Simulation summary

hexagonal titanium (space group P63/mmc, #194), F in an interstitial position, F2 partial pressure of 1 bar, provided no compound precipitates by r²SCAN (remark: not checked against measurements; beyond the dilute limit, so only a formal value) -> log₁₀ ceq (dissolved F atoms per host atom, T = 100 °C) 49.0, log₁₀ ceq (dissolved F atoms per host atom, T = 400 °C) 25.2, log₁₀ ceq (dissolved F atoms per host atom, T = 800 °C) 14.3
gaseous AlHMeCl, name: chlorohydrido(methyl)aluminium by binary-encounter-Bethe (BEB) theory on Hartree-Fock orbitals with an ωB97M-V threshold (remark: not checked against measurements) -> total EI cross section (100 eV) 8.93 Å², total EI cross section (200 eV) 6.80 Å², total EI cross section (500 eV) 3.85 Å², total EI cross section (1000 eV) 2.30 Å²
cation–anion codoped Pca2₁ Hf0.5Zr0.5O2 (Al on 12.5% of cation sites, F on 6.25% of anion sites), zero stress, single Hf14Zr14Al4O60F4 SQS, homogeneous polarization switching via the tetragonal phase by r²SCAN+rVV10 (remark: not checked against measurements; a more distorted form of the stress-free polar phase is lower; the tetragonal structure is distorted) -> barrier height for polarization switching 52.3 meV per formula unit, total energy change on polarization reversal with the dopant configuration frozen 35.7 meV per formula unit, spontaneous polarization Ps (half the switched charge along c) 36.4 μC/cm2
an antiparallel bilayer of SnS2 sliding from AbC AcB to AbC BaC stacking, under a vertical pressure of 8 GPa, sites lettered from the bottom, anions in capitals by LDA (remark: not checked against measurements) -> FK-model line energy of a shear stacking boundary 1.693 eV/nm, energy per unit length of a tensile strain soliton (FK model) 2.746 eV/nm, width of a tensile domain wall in the Frenkel–Kontorova model 2.49 nm
gas-phase reaction AgCl(PEt3) → AgCl + PEt3 by ωB97M(2)//PBE0-D3(BJ) (remark: not checked against measurements) -> bond dissociation energy at 298 K (as an enthalpy) 195.1 kJ mol⁻¹
otherwise H-covered Si(001)-2×1, reaction SiHCl3(g) → SiHCl2* + Cl* (dissociative adsorption) at the two atoms of one dimer (bare Si and bare Si), 2.36 nm² cell by HSE06-D3(BJ)//r²SCAN+rVV10 (remark: not checked against measurements) -> adsorption energy prior to reaction, negative for binding -0.52 eV, energy change on going from the separated reactants to the product -2.64 eV
hydroxylated (101) surface of α-cristobalite SiO2 with 4.9 single silanol groups nm⁻², etch step (*O)3Si(CH3) + F(g) → (*O)3Si(CH2•) + HF(g) (F• taking H), in-plane supercell area: 1.63 nm2 by rev-vdW-DF2//r²SCAN+rVV10 (remark: r2SCAN+rVV10 missed its lab check on barriers; no saddle was found; semilocal DFT tends to lower or remove radicals' barriers) -> maximum energy climb along the path through desorption, from any state to a later one 0.56 eV
single Mo adatom on the Cu(100) surface alloy with 25 at.% Pb in the outermost layer by PBEsol (remark: not checked against measurements; the adatom is metastable, as it's lower once it enters or rearranges the surface; it may sink or react before it hops; functionals disagree on its spin; the added element's arrangement is assumed) -> surface migration energy by the hopping mechanism, easiest direction 0.541 eV
the gas-phase dissociative electron attachment e⁻ + TaBr4 → TaBr3 + Br⁻ by r²SCAN-D4//ωB97X-D3(BJ) (remark: not checked against measurements; a ground state's spin is unsure) -> thermochemical threshold at 0 K 0.59 eV
clean GaP(001)-2×4 with mixed dimers, reaction As4(g) → As4* (adsorption of a growth species), computational cell spanning 2.36 nm^2 by r²SCAN+rVV10 (remark: not checked against measurements) -> adsorption energy (negative if bound) -0.86 eV
Ni(acac)2 adsorbed on hydroxylated α-Al2O3(0001), with 15.3 bridging OH per nm², coverage 0.73 per nm², intact by ωB97M-V//r²SCAN+rVV10 (remark: not checked against measurements) -> E_ads (negative for stable adsorption) -1.81 eV
an adlayer of NH2 on Ru(0001), 1.02 nm² cell by rev-vdW-DF2 -> surface work function at 13.8 adsorbates/nm² 3.04 eV, mean net charge per adsorbate from Bader analysis, coverage 13.8 per nm² -0.36 e, surface work function at 15.7 adsorbates/nm² 3.29 eV, mean net charge per adsorbate from Bader analysis, coverage 15.7 per nm² -0.34 e